DFT results

Within PET-OMat-S+D3(BJ) (machine-learned potential), Se substituting for S (next to 4 Ag and 2 Y) in CaYAgS3 in C2/m (1 in 18) (remark: doubtful: this method may have relaxed the cell to another structure than the given one) is found to have a ΔE_sub of 0.41 eV.